Simulation summary

Co2O(AsO4) [C2/c] by DFT (r2SCAN) → density 4.92 g/cm³, energy above competing phases 73 meV/atom, cohesive energy 4.58 eV/atom
ZrGeO [Cmcm, orthorhombic] by DFT (r2SCAN) → density 6.62 g/cm³, cohesive energy 6.02 eV/atom, states at Fermi level 0.241 per eV per atom
Nb4V12BeB9 [P4/mcc, tetragonal] by DFT (r2SCAN) → density 6.35 g/cm³, energy above competing phases 76 meV/atom, cohesive energy 6.06 eV/atom, states at Fermi level 0.64 per eV per atom
Tl4TiO4 [C2/m, monoclinic] by DFT (r2SCAN) → density 7.83 g/cm³, energy above competing phases 26 meV/atom, cohesive energy 4.29 eV/atom
Sr7LaTi2V6O24 [Amm2, orthorhombic] by DFT (r2SCAN) → density 5.53 g/cm³, energy above competing phases 1 meV/atom, cohesive energy 6.23 eV/atom, states at Fermi level 0.16 per eV per atom
MoGa2B [Cmcm, orthorhombic] by DFT (r2SCAN) → density 8.03 g/cm³, energy above competing phases 436 meV/atom, cohesive energy 4.22 eV/atom, states at Fermi level 0.45 per eV per atom
DyNiPtO4 [P-1] by r²SCAN+U → density 10.11 g/cm³, energy above competing phases 107 meV/atom, states at Fermi level 0.09 per eV per atom
Y2BiO5 [P21/c, monoclinic] by r²SCAN+rVV10 → density 6.75 g/cm³, energy above competing phases 1 meV/atom, cohesive energy 6.12 eV/atom
D8m pentavanadium trisilicide by DFT (r2SCAN) → density 5.41 g/cm³, energy above competing phases 35 meV/atom, cohesive energy 5.26 eV/atom, states at Fermi level 0.51 per eV per atom; vs measured: density = 5.27 g/cm³
FePd5As [P4/mmm] by DFT (r2SCAN) → density 10.27 g/cm³, energy above competing phases -20 meV/atom, cohesive energy 4.31 eV/atom, states at Fermi level 0.26 per eV per atom
Zn3TeS2 [P31, trigonal] by r²SCAN+rVV10 → density 4.88 g/cm³, energy above competing phases 43 meV/atom, cohesive energy 3.05 eV/atom
Ta4MnFe [P4/mmm] by DFT (r2SCAN) → density 14.80 g/cm³, cohesive energy 6.67 eV/atom, states at Fermi level 0.377 per eV per atom
ScAsS [Pnma, orthorhombic] by DFT (r2SCAN) → density 4.62 g/cm³, energy above competing phases 53 meV/atom, cohesive energy 4.79 eV/atom, states at Fermi level 0.01 per eV per atom
CdTh5Te4 [P4/mmm, tetragonal] by r²SCAN+rVV10 → density 10.42 g/cm³, energy above competing phases 58 meV/atom, cohesive energy 5.31 eV/atom, states at Fermi level 0.56 per eV per atom
Ta2Ru3 [C2/m] by DFT (r2SCAN) → density 14.42 g/cm³, energy above competing phases 23 meV/atom, cohesive energy 7.36 eV/atom, states at Fermi level 0.40 per eV per atom
lead diselenide [Pa-3, cubic] by r²SCAN+rVV10 → density 6.56 g/cm³, energy above competing phases 67 meV/atom, cohesive energy 3.21 eV/atom
VPdCuP2 [C2/m, monoclinic] by r²SCAN+rVV10 → density 6.71 g/cm³, energy above competing phases 93 meV/atom, cohesive energy 4.60 eV/atom, states at Fermi level 0.46 per eV per atom
Cu2Ru2O5 [P-1, triclinic] by DFT (r2SCAN) → density 6.95 g/cm³, cohesive energy 4.76 eV/atom, states at Fermi level 0.313 per eV per atom
Mn7Co11C2 [P42/m] by DFT (r2SCAN) → density 7.76 g/cm³, cohesive energy 4.51 eV/atom, states at Fermi level 0.251 per eV per atom
Na2MnNb2O5 [R3m, rhombohedral] by r²SCAN+U → density 5.43 g/cm³, energy above competing phases 48 meV/atom
NiPdF4 [P21/c, monoclinic] by r²SCAN+U → density 5.38 g/cm³, energy above competing phases 13 meV/atom
NiIr2O5 [C2/c] by r²SCAN+U → density 10.11 g/cm³, energy above competing phases 166 meV/atom, states at Fermi level 0.18 per eV per atom
Fe2Al2Si3 [P42/n, tetragonal] by DFT (r2SCAN) → density 4.17 g/cm³, energy above competing phases 74 meV/atom, cohesive energy 4.54 eV/atom
Mg3Pd3In3Sb8 [R3m, rhombohedral], spin-paired calculation by r²SCAN+rVV10 → density 6.29 g/cm³, cohesive energy 3.25 eV/atom, states at Fermi level 0.277 per eV per atom
CoHf2Se6 [C2/m, monoclinic] by r²SCAN+rVV10 → density 7.48 g/cm³, energy above competing phases 187 meV/atom, cohesive energy 4.81 eV/atom, states at Fermi level 0.10 per eV per atom
Fe4C [Cmmm, orthorhombic] by DFT (r2SCAN) → density 7.36 g/cm³, energy above competing phases 145 meV/atom, cohesive energy 5.11 eV/atom, states at Fermi level 0.40 per eV per atom
AgAuCF6 [P-1, triclinic] by r²SCAN+rVV10 → density 5.87 g/cm³, energy above competing phases 42 meV/atom, cohesive energy 3.77 eV/atom, states at Fermi level 0.10 per eV per atom
Ga5Ge2 [Cm, monoclinic] by DFT (r2SCAN) → density 5.08 g/cm³, energy above competing phases 10 meV/atom, cohesive energy 3.13 eV/atom
Na2MgF4 [I4/mmm, tetragonal] by r²SCAN+rVV10 → density 2.84 g/cm³, energy above competing phases 65 meV/atom, cohesive energy 4.41 eV/atom
LaTa5N4 [P63/mmc, hexagonal] by DFT (r2SCAN) → density 13.77 g/cm³, energy above competing phases 221 meV/atom, cohesive energy 7.29 eV/atom, states at Fermi level 0.29 per eV per atom
Nb7C2 [C2/m, monoclinic] by DFT (r2SCAN) → density 8.01 g/cm³, energy above competing phases 68 meV/atom, cohesive energy 7.02 eV/atom, states at Fermi level 0.61 per eV per atom
Sr3YFeN4 [P21/m] by DFT (r2SCAN) → density 4.80 g/cm³, energy above competing phases 122 meV/atom, cohesive energy 4.64 eV/atom